Computed values

We ran PBEsol+DMFT at 600 K with a fixed double counting on LaCo2 [P6/mmm] (double counting: fixed, kelvin: 600) and found that its minimum of the magnetic-ion character at the VBM and at the CBM (DMFT, 0 if gapless or if the gap is set by a wide band) is 0.0 %.

We ran DFT (r2SCAN) on TiCuGa [P63/mmc] (NM calculation) and found that its formation energy from the elements is -0.37 eV/atom.